beta-silicon nitride, Si-H pair (Si_N–H_i), N sublattice position coordinated by 3 Si atoms, mean separation 1.74 Å, total spin magnetization 1 μB (charge state -1), 0 μB (charge state -2), metastable state of the -1 defect / DD-r2SCAN (remark: one charge is never the lowest (negative U); the pair isn't bound at some charges; such values missed their lab check) / relaxation energy in charge state -1, from the equilibrium geometry of charge state -2: 1.13 eV / Huang–Rhys factor on the q = -1 potential energy surface, starting from the q = -2 structure: 30 / ħΩ (charge -1, -1/-2 configuration coordinate): 32 meV / relaxation energy in charge state -2, from the equilibrium geometry of charge state -1: 1.46 eV / Huang–Rhys factor on the q = -2 potential energy surface, starting from the q = -1 structure: 35 / ħΩ (charge -2, -1/-2 configuration coordinate): 38 meV
gas-phase dissociative ionization e⁻ + BMe3(OMe2) → BMe2(OMe2)⁺ + CH3 + 2 e⁻ / CCSD(T)//ωB97X-D3(BJ) (remark: not checked against measurements) / thermochemical threshold at 0 K: 8.42 eV
pristine Al(111), band of the antisymmetric C-H stretch of CH2 bonded to C and Ru (2 modes per cell) at the reacting site after the step Ru(dmbd)(CO)3 → Ru(dmbd)(CO)2* + CO* (dmbd = 2,3-dimethylbutadiene), cell area 1.1 nm² / rev-vdW-DF2 (remark: the product may have lower forms) / average length of the bonds undergoing the stretching vibration: 1.094 Å
surface decomposition of SiF3I* to SiF3* + I* on the Si termination of Mo5Si3(110) / RPBE//rev-vdW-DF2 (remark: not checked against measurements) / reaction energy with each species adsorbed separately: -1.64 eV
3C-silicon carbide, interstitial Cu (Cu_i), net charge +1 e / HSE06 (partly with r2SCAN force constants) + T-matrix (remark: not checked against measurements; the defect's scattering is probably a little low; a charged defect's resonance can depend on the cell's size) / lowest phonon scattering resonance frequency (sharp or broad) from phase-shift analysis: 4.9 THz
the aqueous equilibrium [Sn(C2H4NO2)(OH)3(H2O)] ⇌ [Sn(C2H4NO2)(OH)4]⁻ + H⁺, ligand, in any protonation state: glycinate / ωB97M-V/SMD//B3LYP-D4 with 12 explicit outer waters plus a DLPNO-CCSD(T) correction found without them (remark: the same calculation in ωB97M-V/SMD missed its lab check; the method's mean absolute error on like measurements is 1.9 log units) / acid dissociation constant (pKa) at 25 °C: 4.4
gaseous TiF4(AsH3), name: (arsine)tetrafluorotitanium / binary-encounter-Bethe (BEB) theory on G0W0 levels//ωB97X-D3(BJ) (remark: not checked against measurements) / total ionisation cross section σ_ion for 100 eV electrons: 12.4 Å² / total ionisation cross section σ_ion for 200 eV electrons: 10.8 Å² / total ionisation cross section σ_ion for 500 eV electrons: 6.89 Å² / total ionisation cross section σ_ion for 1000 eV electrons: 4.32 Å²
α-quartz SiO2(0001) with 9.7 F per nm², etch step (*O)2SiF2 + HF(g) + H2O(g) → (*O)SiF3 + *OH + H2O(g) (HF breaking the Si-O back bond, with H2O as the proton's relay), 1.44 nm² cell / HSE06-D3(BJ)//r2SCAN+rVV10 (remark: not checked against measurements; a better way to the gas may need less; a state may be no true minimum) / desorption energy of the gas-phase product: 0.57 eV
transition state of the gas-phase reaction Hf(CH3O)(MeCp)2(CH3) + HOSiH2OSiH2OH → Hf(OSiH2OSiH2OH)(MeCp)2(CH3) + CH3OH, singlet path; path: proton relay through the neighboring OH; second reactant: a molecular model of a pair of neighbouring silanols; surface modeled: silica / ωB97X-D3(BJ) / breaking Hf–O bond length: 2.27 Å / Mayer bond order (MBO) of the Hf–O bond being broken: 0.43 / H-O distance (shorter breaking bond): 1.01 Å / H-O Mayer bond order (shorter breaking bond): 0.76 / H-O distance (longer breaking bond): 1.20 Å / H-O Mayer bond order (longer breaking bond): 0.51
α-alumina [R-3c, No. 167], Sc atom occupying an Al lattice site (ScAl), charge -1, spin 1/2, about C1 symmetry, nucleus: O with 4 Al at 1.85 to 1.97 Å, 3.32 Å from the atom with the most spin, mean of 2 alike / hybrid DFT (HSE06) / ¹⁷O isotropic hyperfine coupling constant: -17.0 MHz / ¹⁷O dipolar hyperfine coupling T (A∥ = a_iso + 2T): -1.16 MHz / ¹⁷O nuclear quadrupole coupling e²Qq/h: 2.33 MHz / EFG asymmetry parameter η: 0.39 / site spin magnetisation (Voronoi-cell integration): 0.021 electrons / site-projected net spin of s character (PAW sphere): 0.002 electrons
Ni growth on Ni(111) by thermal ALD, half-cycle A: Ni(CH2CHCH2)2, half-cycle B: N2H4, doses: 10 Pa for 2 s then 100 Pa for 10 s, with 5 s purges / a mean-field microkinetic model on rev-vdW-DF2 (worse than guessing on published processes) (remark: this model missed its lab check; the model has no sink for the precursor's carbon, so any that stays limits growth; saturation is unsure, as dense layers rebuild the surface; no growth of Ni, with solid C favoured; that may be false, as this functional puts deposition too far uphill) / net Ni GPC at 100 °C: 0.00 atoms/nm² / net Ni GPC at 200 °C: 0.13 atoms/nm²
MgF2(110), ligand transfer F* + SiHCl(CH3)2 → H* + SiFCl(CH3)2, which hands H to a top Mg atom (originally bonded to 5 F), 1.58 nm² surface cell / r2SCAN+rVV10 (remark: the ligand ends on another atom) / zero-point contribution to the reaction energy with reactants and products both at infinite separation: -0.02 eV
reaction Hf(CH3)2Cp2(g) + SiH3N(CH3)2(g) → HfSi(s) + 2 CpH(g) + HN(CH3)2(g) + 1/2 C2H4(g) + CH4(g) / optB88-vdW//rev-vdW-DF2 (remark: this method missed its lab check, putting depositions too far uphill) / electronic energy of reaction: 0.99 eV / reaction Gibbs energy at 200 °C with all gaseous species at partial pressures of 1 bar: -0.51 eV / reaction Gibbs energy at 300 °C with all gaseous species at partial pressures of 1 bar: -0.85 eV / reaction Gibbs energy at 400 °C with all gaseous species at partial pressures of 1 bar: -1.17 eV
rutile germanium dioxide [P42/mnm, No. 136], Zn atom occupying a Ge lattice site (ZnGe), charge 0, spin 1, about Cs symmetry, nucleus: Ge with 6 O at 1.82 to 1.95 Å, 1.95 Å from the atom with the most spin / r2SCAN on HSE06 geometries (remark: the isotropic part lacks core polarization) / a_iso(⁷³Ge): 7.63 MHz / anisotropic ⁷³Ge hyperfine coupling constant b (A∥ = a + 2b): -0.09 MHz
Si(GeH3)(OH)2–GeH3 + H2O (aqueous Si–Ge cleavage, SiGe cluster model), no-adduct direct mechanism, +1 explicit H2O, neat water / r2SCAN-D4/SMD//B3LYP-D4 (remark: this method missed its lab check) / Gibbs free energy of association of the separated reactants into the reactant complex at 25 °C: 6.9 kJ/mol / free energy of TS1 with respect to the isolated reactants at 25 °C (Si–O bond forming, Si–Ge bond breaking, hydrogen transfer): 79.6 kJ/mol / Gibbs free energy change from the separated reactants to the bond-cleaved intermediate bearing a new group on the central atom at 25 °C: 71.4 kJ/mol / TS2 free energy referenced to the free reactants (H-transfer step, T = 25 °C): 72.0 kJ/mol / free energy of the product complex with respect to the isolated reactants at 25 °C: -82.6 kJ/mol
pristine Ir(111), band of the Mo-Cl stretch of Cl bonded to Mo (one mode per cell) at the reacting site before the step MoO2Cl* → MoO2* + Cl* (earlier: MoO2Cl2 dissociates at its bond to Cl), cell area 1.0 nm² / DFT (PBEsol) (remark: such values missed their lab check in r2SCAN+rVV10) / harm. freq.: 422 1/cm
polar orthorhombic (Pca21) Hf0.5Zr0.5O2 with uncompensated vacancies on 3.12% of the O sites, (111) film at +2% biaxial strain, one quasi-random Hf16Zr16O62 cell, uniform polarization reversal through the tetragonal structure / DFT-LDA (remark: the same calculation in r2SCAN+rVV10 missed its lab check; the tetragonal structure is distorted; real films switch at far lower fields) / forward intrinsic coercive field (maximum-slope estimate from the switching path): 14.4 MV/cm / Ec,int from the path's maximum slope, backward direction: 15.1 MV/cm
a-Ga-Zn-O (cation ratio Ga:Zn = 1:1), Ga atom (bonded to 4 O at 1.83 to 1.89 Å), quenched sample no. 5, free of defects / LAK on r2SCAN geometries (remark: such values missed their lab check; a learned potential made the glass) / quadrupole interaction constant C_Q of the ⁷¹Ga nucleus: 22.8 MHz
pristine MgO(100), C atom (bonded to 3 H and N; one of 4 alike) of intact adsorbed W(NtBu)2(NMe2)2, θ = 0.57 nm⁻² / r2SCAN ΔSCF on r2SCAN+rVV10 geometries (remark: not checked against measurements) / core-level C 1s binding-energy shift relative to C bonded to 3 H and N in gaseous W(NtBu)2(NMe2)2: -1.07 eV / initial-state part of the C 1s shift (relative to C bonded to 3 H and N in gaseous W(NtBu)2(NMe2)2): -0.15 eV / final-state (screening) part of the C 1s shift (relative to C bonded to 3 H and N in gaseous W(NtBu)2(NMe2)2): -0.92 eV
near-interfacial germanium vacancy in a SiO2/Si0.75Ge0.25 heterostructure ((110) orientation, Si0.75Ge0.25 strained to match Si), 2.9 Å into Si0.75Ge0.25 from interface no. 1, site having 1 Ge and 3 Si atoms as bonding partners / HISS (remark: one site in one model; one charge is only metastable; the defect moves or rebonds away from this site; a nearby site is lower; a lower state of another sort isn't counted; not converged with the cell's size; the same calculation in HSE06 missed its lab check) / (+2/+1) charge transition level above the VBM of Si0.75Ge0.25: -0.01 eV
platinum dialuminide [Fm-3m, No. 225], Cu solute, Δμi ≤ 0 and vacancy E_f ≥ 0 as the only bounds on the rich limits, no limits from other compounds / PBEsol on r2SCAN geometries (remark: the same calculation in r2SCAN missed its lab check) / equilibrium activation energy Q for diffusion via Al vacancies in the Pt-rich limit, measured from its lowest-energy site: 2.09 eV / equilibrium activation energy Q for diffusion via Al vacancies in the Al-rich limit, measured from its lowest-energy site: 5.36 eV
monoclinic zirconia [P21/c, No. 14], Cl-F pair (ClO–FO), charge 0, on the O site with 3 Zr at 2.05 to 2.16 Å, atom: Cl with 4 Zr at 2.46 to 3.13 Å, 1 F at 2.59 Å and 8 O at 2.72 to 3.06 Å, part of the defect / DFT (r2SCAN) / Cl Bader charge q (ground state): -0.70 e
polar orthorhombic (Pca21) Hf0.25Zr0.75O2 with Mg on 3.12% of the cation sites and compensating vacancies on 1.56% of the O sites, stress-free, one quasi-random Zr24Hf7MgO63 cell, uniform polarization reversal with the polar and spacer layers swapping roles / DFT-LDA (remark: not checked against measurements) / barrier height for polarization switching: 44.5 meV per formula unit / energy of the polarization-reversed state with respect to the starting state, for a fixed dopant arrangement: 20.5 meV per formula unit / c-axis spontaneous polarization, half the polarization change on switching: 52.5 μC/cm2
amorphous oxide with a metal composition of In:Ga:Zn = 1:3:6, O atom (bonded to 1 In, 1 Ga and 1 Zn; 2.82 Å from the defect) at an O vacancy holding two H (charge +2; as one H on metal and a hydroxyl; the missing O was bonded to 4 Zn; nearest metals Zn at 1.8 Å, Zn at 2.1 Å, Zn at 2.7 Å, Zn at 2.9 Å and Ga at 3.5 Å) / HSE06 on r2SCAN geometries (remark: such values missed their lab check; a learned potential made the glass) / ¹⁷O QCC (C_Q): 5.31 MHz
hexagonal La2O3 [P-3m1], N on O's site, net spin 0 μB at charge +1 and 1 μB at charge 0, in a metastable form at charge 0 / HISS (remark: one charge is never the lowest (negative U); such values missed their lab check) / relaxation energy in charge state +1, from the equilibrium geometry of charge state 0: 1.20 eV / Huang–Rhys factor on the q = +1 potential energy surface, starting from the q = 0 structure: 48 / ħΩ (charge +1, +1/0 configuration coordinate): 20 meV / relaxation energy in charge state 0, from the equilibrium geometry of charge state +1: 1.17 eV / Huang–Rhys factor on the q = 0 potential energy surface, starting from the q = +1 structure: 47 / ħΩ (charge 0, +1/0 configuration coordinate): 21 meV
tungsten mononitride [Pm-3m, No. 221], V solute, Δμi ≤ 0 and vacancy E_f ≥ 0 as the only bounds on the rich limits, no limits from other compounds / optB86b-vdW on r2SCAN geometries (remark: not checked against measurements; this route is in doubt) / W-rich equilibrium activation enthalpy of interstitial diffusion, with its most stable site as the zero of energy: 6.55 eV / N-rich equilibrium activation enthalpy of interstitial diffusion, with its most stable site as the zero of energy: 6.61 eV
ordered Hf0.5Zr0.5O2 [P-1, No. 2], Cu atom occupying a Hf lattice site (CuHf), ordered alloy / DD-RSH-CAM (remark: a further charge may be stable; this method missed its lab check) / maximum stable charge state: 1 e
rhenium [P63/mmc, No. 194], substrate-free layer, 1.05 nm thick, parallel to the (10-11) plane, 10 atomic layers thick, outermost Re layer on each side 0.35 Å from the subsurface layer before relaxation / RPBE on rescaled r2SCAN geometries (remark: not checked against measurements) / energy per atom relative to the bulk crystal at 0 K: 0.552 eV per atom / surface excess energy based on nominal area at 0 K: 3.11 J m-2
NH2/OH/NH-terminated a-Si2N2O (1.7, 3.4 and 3.4 groups/nm², respectively), etch step (*N)(*O)2Si(NH2) + HF(g) + H2O(g) → (*N)(*O)SiF(NH2) + *OH + H2O(g) (HF breaking the Si-O back bond, with H2O as the proton's relay), Si site with initial bond lengths Si-O 1.63, 1.64 Å and Si-N 1.71, 1.72 Å, breaking the 1.63 Å bond, 1.18 nm² cell / HSE06-D3(BJ)//r2SCAN+rVV10 (remark: r2SCAN+rVV10 missed its lab check on barriers; a higher saddle may lie on the way; a lower path may exist; its edge-sharing tetrahedra may be unusually reactive; one patch of a glass that a learned potential made; one site of one small amorphous model; the surface is metastable, as it has a lower form) / forward barrier from the adsorbed state: 1.26 eV / ΔETS vs. isolated reactants: -0.35 eV / Ea,rev (from adsorbed products): 0.75 eV
outward diffusion of P at the Si-terminated NbSi2(10-12) surface, 1.0 P atoms/nm², from its most stable site up to 2.15 Å deep to that on the surface / RPBE on rescaled rev-vdW-DF2 geometries (remark: not checked against measurements; a host atom moved far off its site; metastable, as a structure with a displaced host atom lies over 1 eV lower; the saddle leads to a state with a displaced host atom) / energy barrier for the entire pathway, neglecting zero-point vibrational energy: 0.01 eV
CH3CHCHNCH3* → CH3CCHNCH3* + H* on Al/Cu-terminated θ-CuAl2(101) / harmonic transition-state theory on RPBE//rev-vdW-DF2 / log10(kf/s⁻¹) at 200 °C: 2.3 / log10(kf/s⁻¹) at 300 °C: 4.2 / log10(kf/s⁻¹) at 400 °C: 5.5
oxygen vacancy near the a-La2O3/a-HfO2 interface, 0.5 Å into the amorphous La2O3 from interface 1, total charge 0, reaction: the O vacancy + H2 → 2 H on its cations / r2SCAN+rVV10 (remark: one path at one site in one model; the H2 is bound to the site; not checked against measurements) / FS energy referenced to the separated reactants, neutral site and gas-phase H2: -2.22 eV